{"formula": "water-solvated C2HF3O2", "case": "singlet, protonated at carboxyl O; ligand, in any protonation state: trifluoroacetate", "xc": "B3LYP-D4/C-PCM with no outer waters", "highest harmonic wavenumber [cm-1]": 3671}
{"formula": "[Ru(C4H5NO4)(H2O)3]⁺ cation in water", "case": "octahedral, doublet, ligand bound by 1 amine N and 2 carboxyl O; ligand, in any protonation state: L-aspartate", "xc": "B3LYP-D4/C-PCM with no outer waters", "highest harmonic wavenumber [cm-1]": 3795}